Computed values

Pca2_1 Hf₀.₅Zr₀.₅O₂(111) ferroelectric capacitor with Ir(111) electrodes under short-circuit boundary conditions, 6 cation planes thick, ordered alloy, fcc Ir strained to fit the film, abrupt single-domain model, polarization counted from cubic fluorite, with 1/2 O removed and 1/2 N added for each outermost cation at its top interface, polarized away from the top interface by PBEsol with a finer k-mesh on r²SCAN+rVV10 geometries (remark: not checked against measurements; includes any change in the interface's reconstruction) => energy change from the stoichiometric interface (relative to O2 and N2 at 0 K, uncorrected) 2.41 eV per O replaced